{"formula": "AgGaS2", "sg": "No. 115", "measured": "AgGaS2 (phase not stated): band gap = 2.7 eV (direct)", "xc": "HSE06", "calculated electronic band gap [eV]": 1.84}